First-principles data

1. wurtzite GaN with Be on 8.33% of the cation sites and Zr on 8.33% of the cation sites, stress-free, one quasi-random Ga40Be4Zr4N48 cell: DFT (LDA) (remark: not checked against measurements) thickness coupling coefficient kt² 3.0 %
2. reaction Mo(N(CH3)2)4(g) + 3 Zn(C2H5)2(g) → Mo(s) + 3 Zn(g) + HN(CH3)2(g) + 15/2 C2H4(g) + 3 HCN(g) + 7 H2(g): rev-vdW-DF2 (remark: this method missed its lab check, putting depositions too far uphill) ΔE$_{rxn}$ (electronic) 12.05 eV, reaction Gibbs energy at 200 °C with all gaseous species at partial pressures of 1 bar -1.07 eV, reaction Gibbs energy at 300 °C with all gaseous species at partial pressures of 1 bar -3.39 eV, reaction Gibbs energy at 400 °C with all gaseous species at partial pressures of 1 bar -5.70 eV
3. bare tungsten(110), reaction [C2H3O2]* + Ru(tmm)(CO)3 → [C2H3O2]Ru(tmm)(CO)2* + CO (Ru(tmm)(CO)3 = tricarbonyl(trimethylenemethane)ruthenium) at a full inhibitor layer of acetic acid (bound by AcOH → C2H3O2* + ½ H2; 7.4 per nm²), less one molecule per cell,, in-plane cell area 1.48 nm², pressure of the gas 10 Pa: transition-state theory on r²SCAN+rVV10 (remark: not checked against measurements; a lower path may exist; an unconfirmed saddle; with estimated vibrations) log10(A / s⁻¹) for the reaction from the adsorbed state at 250 °C 10.3, log10 of the first-order rate constant for reaction of the adsorbed species, in s⁻¹, at 250 °C -10.6
4. a free-standing (001) film of 6 cation layers cut from tetragonal (P42/nmc) ZrO2, indexed on a 3.6 × 3.6 × 5.2 Å cell, with 1 H2O taken up on each face per 26 Å² cell: one-shot HSE06 on r²SCAN+rVV10 orbitals and geometries (remark: the same calculation in r2SCAN+rVV10 missed its lab check; the film left that phase as it relaxed, and what it became depends on the search) E$_{ads}$ per H$_2$O on the clean slab (negative if exothermic) -1.659 eV
5. interstitial H in amorphous In-Ga oxide (In:Ga = 3:1), mean over sites, Fermi level at the conduction band minimum, against ½H2: hybrid DFT (HSE06) (remark: a learned potential made the glass; not checked against measurements) E$_f$ (q = +1) -0.95 eV
6. LaAlO$_3$ in the amorphous state, reaction La-O + H2O → La-OH + H-O of one molecule with one La-O bond, bond with the minimum transition-state energy among those sampled: r²SCAN+rVV10 (remark: barely checked against measurements; a learned potential made the glass; probably about 0.2 eV too low, to judge by coupled cluster on molecules; the search is unsure in glasses with a metal; the molecule may have easier ways to react; the attacked bond doesn't fully break) E$_{TS}$ − E(lowest state of the molecule beside the bond) 0.04 eV
7. interstitial F in amorphous In-Zn oxide (In:Zn = 1:3), at a site where it rests at charge -1 as a fluoride ion, with F bonded to Zn at 2.04 Å, Zn at 2.11 Å, In at 2.56 Å, Fermi level at the conduction band minimum, against ½F2: HSE06 (relaxed in HSE06) (remark: a learned potential made the glass; not checked against measurements; one site in one model) E$_f$ (q = -1) -3.13 eV
8. gas-phase reaction SbCl3(NH3) → SbCl3 + NH3: a collision-limit estimate on PBE0-D3(BJ) (remark: not checked against measurements) upper limit of log10 k∞ (k∞ in s⁻¹) at 200 °C 11.8, upper limit of log10 k∞ (k∞ in s⁻¹) at 300 °C 12.6, upper limit of log10 k∞ (k∞ in s⁻¹) at 400 °C 13.1
9. amorphous Ga-Zn mixed oxide with a molar Ga-to-Zn ratio of 1:1, Zn atom (bonded to 4 O; 3.55 Å from the defect) at an O vacancy holding two H (charge 0; as two H on metals; the missing O was bonded to 2 Ga and 1 Zn; nearest metals Ga at 1.8 Å, Zn at 1.9 Å, Ga at 2.2 Å, Zn at 3.2 Å and Ga at 3.2 Å): LAK on r²SCAN geometries (remark: such values missed their lab check; a learned potential made the glass) ⁶⁷Zn quadrupole coupling constant (C_Q) 17.2 MHz
10. O-site N dopant in amorphous InGaZnO (In/Ga/Zn = 10/1/1), O site, original bond lengths 1.97 Å (Zn), 2.13 Å (In), 2.15 Å (Ga), 2.21 Å (In): HSE06 (relaxed in HSE06) (remark: a learned potential made the glass; not checked against measurements, and a related check on crystals missed; the RPA puts such levels lower in energy; one site in one model) transition level (-1/+1) below E$_c$ 0.28 eV
11. acetic acid adsorbed on chlorinated monoclinic HfO2(-111), with 2.3 terminal Cl and 6.9 bridging Cl per nm², molecular adsorption, coverage 0.76 nm⁻²: HSE06-D3//r²SCAN+rVV10 (remark: not checked against measurements) adsorption energy, defined as E(adsorbate/surface) − E(surface) − E(free adsorbate) -0.65 eV
12. O dangling bond (backed by one Si) near the interface of SiO2 on the polar faces of 4H-SiC, 3.3 Å deep in amorphous SiO$_2$ measured from interface 1, SiO$_2$ on the (0001) Si face of 4H-SiC: HISS (remark: one site in one model; the same calculation in HSE06 missed its lab check) 0/-1 CTL referenced to the 4H-SiC VBM 1.53 eV